Calculated properties

1. Hf0.5Zr0.5O2 (polar orthorhombic Pca2₁) doped with Al on 6.25% of the cation sublattice and charge-balanced by vacancies on 1.56% of O sites, coherent with the (001) plane of the polar phase at +2% biaxial strain, in its own most stable orientation, one SQS supercell (Hf15Zr15Al2O63): r²SCAN+rVV10 effective coordination number of Al 5.0, mean bond length of Al 1.905 Å, effective coordination number of Hf 6.4, mean bond length of Hf 2.128 Å, effective coordination number of Zr 6.4, mean bond length of Zr 2.140 Å
2. gas-phase dissociative electron attachment e⁻ + Zr(OtBu) → Zr⁻ + OtBu: B2GP-PLYP-D3(BJ)//ωB97X-D3(BJ) (remark: not checked against measurements; spin-contaminated; an atom's spin-orbit lowering may be too small) thermochemical threshold energy at 0 K 4.82 eV
3. the gas-phase dissociative electron attachment e⁻ + PhCHO → C7H5O (SMILES O=[C]c1ccccc1) + H⁻, parent molecule: benzaldehyde: ωB97M-V//ωB97X-D3(BJ) (remark: not checked against measurements) thermochemical threshold energy at 0 K 3.08 eV
4. Cs5Cd2Tl11 (Amm2), r2SCAN structure, axes a < c < b: LAK + Boltzmann transport with a constant mean free path (remark: the same calculation in r2SCAN missed its lab check; so anisotropic that a polycrystal's value can lie far from the mean) ordinary weak-field Hall coefficient at 295 K (negative if electron-like) (field along a) 56.8 ×10⁻¹⁰ m³/C, ordinary weak-field Hall coefficient at 295 K (negative if electron-like) (field along b) 49.6 ×10⁻¹⁰ m³/C, ordinary weak-field Hall coefficient at 295 K (negative if electron-like) (field along c) 33.4 ×10⁻¹⁰ m³/C, ordinary weak-field Hall coefficient at 295 K (negative if electron-like) (averaged over directions) 46.6 ×10⁻¹⁰ m³/C
5. p-OSG (SiCOH) with 2 CH3 per 3 Si (cell composition Si27C18O45H54), one CO molecule, one amorphous cell, at the diffusion path's bottleneck, nearest atom 2.83 Å from its center in the gas-free matrix, minimum penetrant–matrix distance C–H 2.77 Å: r²SCAN+rVV10 (remark: the glass is a bond-switching model; the top is approximate, as no saddle converged) length of the hop over the barrier 2.1 Å, largest net move of an atom of the glass in the hop over the barrier 0.2 Å, barrier of that single hop from its shallower side (at coarser settings) 0.00 eV, barrier of that single hop from its deeper side (at coarser settings) 0.05 eV
6. the reaction SiH3OC(CH3)(CHC(CH3)(O))* → SiH2OC(CH3)(CHC(CH3)(O))* + H* on Mo(110): rev-vdW-DF2 (remark: this method missed its lab check; a lower, chelated state may have been missed; it probably has a faster way to split) activation barrier from the adsorbed reactant 0.05 eV
7. (0001) face of beta-Si3N4 bearing 6.0 NH2 and 6.0 NH species per square nanometre, C atom (in C2H7GaN; bonded to 2 H, C and Ga) of the adsorbed product of the step N-GaEt2* + NH3 → N-GaEt(NH2)* + C2H6 (earlier: GaEt3 binds at N-H and loses Et as C2H6), coverage 0.67 × 10¹⁴ cm⁻²: r²SCAN+rVV10 (remark: the product may have lower forms) bond length C-H 1.10 Å, bond length C-C 1.53 Å, bond length C-Ga 2.00 Å, height above the adsorbate-free surface's top heavy atom 2.0 Å
8. bare W(110), ordered monolayer of the phosphonic acid C11H25O3P (R-PO(OH)2 → RPO3H* + ½ H2, R = undecyl), 3.54 molecules per nm², 1 per cell: optB88-vdW on rev-vdW-DF2 geometries (remark: not checked against measurements; noisy by about 0.05 eV) work function of the uncoated surface 5.06 eV
9. reaction CH3CCHCH(a) → CH2CCHCH(a) + H(a) on PtSi(011), Si termination, b < a < c axis convention: r²SCAN+rVV10//rev-vdW-DF2 (remark: the same calculation in rev-vdW-DF2 missed its lab check) activation barrier from the adsorbed reactant 1.23 eV
10. SiCO glass without hydrogen (carbon content 9 at.%, represented by Si42C10O64), one NH3 molecule, at one cell's limiting aperture, a ring window of 14 Si, 2 C and 12 O atoms, centered 2.97 Å from the closest atom of the undeformed glass, nearest contact H–O 2.45 Å: transition-state theory on r²SCAN+rVV10 (remark: not checked against measurements; the glass is a bond-switching model; may hold only below about 10^-3 Pa; for the intact gas, which may also react with the glass; a lower path may be missing; uncertain by an order of magnitude or more; a real film may be far more permeable) log10 of the permeability in mol/(m s Pa) (that cell's, dilute gas, 25 °C) -10.8
11. amorphous In-Ga-Zn-O (In:Ga:Zn = 5:1:6), O atom (neighbours Zn at 1.94 Å (which has 4 O), Zn at 2.01 Å (5 O), Zn at 2.04 Å (4 O), In at 2.05 Å (4 O)), quenched sample no. 4, free of defects, convolved with a 1 eV broadening function, energies calibrated on the observed peak of ZnO: r²SCAN with a full core hole (remark: not checked against measurements; a learned potential made the glass) peak cross-section of the O K-edge absorption (1st of 3 peaks) 1.22 Mb, peak cross-section of the O K-edge absorption (2nd of 3 peaks) 0.59 Mb, peak cross-section of the O K-edge absorption (3rd of 3 peaks) 0.42 Mb
12. gas-phase reaction CoCp(CO)(NH3) → CoCp(CO) + NH3: a collision-limit estimate on r²SCAN-D4//PBE0-D3(BJ) (remark: not checked against measurements; a ground state's spin is unsure) log10 of an upper bound on the high-pressure rate constant in s⁻¹ (200 °C) 10.7, log10 of an upper bound on the high-pressure rate constant in s⁻¹ (300 °C) 11.7, log10 of an upper bound on the high-pressure rate constant in s⁻¹ (400 °C) 12.3
13. aqueous conversion of [Ce(C2O4)(H2O)6]²⁺ (square antiprismatic, singlet, ligand bound by 2 carboxyl O) to [Ce(C2HO4)(OH)(H2O)6]²⁺ (dodecahedral, singlet, ligand bound by 1 carboxyl O, protonated at carboxyl O), balanced by liquid water; ligand, in any protonation state: oxalate: ωB97M-V/SMD//B3LYP-D4 with no outer waters (remark: not checked against measurements) standard Gibbs energy change at 25 °C 13.5 kJ/mol
14. the reaction CH3N* → CH3* + N* on Ru/Si-terminated CsCl-type RuSi(110): RPBE//rev-vdW-DF2 (remark: not checked against measurements) reaction energy (each species adsorbed separately) 0.77 eV
15. substrate-free ZrO2 film 8 cation layers thick, cut parallel to the (-101) plane of the monoclinic P21/c crystal, double-sided NH3 adsorption, 3 per side per 35 Å² cell: r²SCAN+rVV10 (remark: not checked against measurements; some molecules are loosely bound and turn easily; sensitive to the arrangement of H) spacing between cation layers 7 and 8 (counted from the face with the higher vacuum level) 1.933 Å
16. the gas-phase reaction Ga(iPr)3 + NH3 → Ga(iPr)2(NH2) + C3H8: transition-state theory on CCSD(T)//PBE0-D3(BJ) (remark: not checked against measurements; the barrier from the reactants' complex may be much higher) log10 of the rate per molecule in s⁻¹ under 100 Pa of the co-reactant (200 °C) -4.8, log10 of the rate per molecule in s⁻¹ under 100 Pa of the co-reactant (300 °C) -3.5, log10 of the rate per molecule in s⁻¹ under 100 Pa of the co-reactant (400 °C) -2.6